Computed values

Formula & Space group & Method & Remark & Result \\
\hline
CdZn$_2$TeSe$_2$ & Imm2 & r2SCAN+rVV10 & - & volume 26 Å³ per atom \\
NiAs-type VTe & - & HSE06 & - & mean altermagnetic splitting in HSE06 0.134 eV \\
LiBe$_2$AlO$_4$ & I$\bar{4}$ & r2SCAN & - & formation energy -2.9 eV per atom \\
Mn$_2$CoRu$_5$ & Pmm2 & r2SCAN & - & formation energy 0.0 eV per atom \\
Ta$_2$Te$_5$ & P6$_3$/mmc & r2SCAN+rVV10 & - & formation energy -0.2 eV per atom \\
hexagonal FeInO3 & P63/mmc & r2SCAN & - & bulk modulus 187 GPa \\
ScWAs$_3$ & Cm & r2SCAN+rVV10 & - & volume 18 Å³ per atom \\
MgSn$_{18}$S$_{41}$ & P1 & r2SCAN+rVV10 & - & net magnetic moment 0.0 μB per atom \\
Au$_2$ZrTiO$_5$ & P1 & r2SCAN+U & - & density 8.19 g/cm³; energy above competing phases 73 meV/atom \\
AgMoO(PO$_4$) & C2/c & r2SCAN+U & - & formation energy -1.9 eV per atom \\
BaCaSi & P$\bar{6}$2m & SCAN & - & net magnetic moment 0.0 μB per atom \\
SnS3 & P21/m & the RPA on formation and cohesion (on r2SCAN's orbitals) & from white Sn & formation energy by the RPA -0.36 eV per atom \\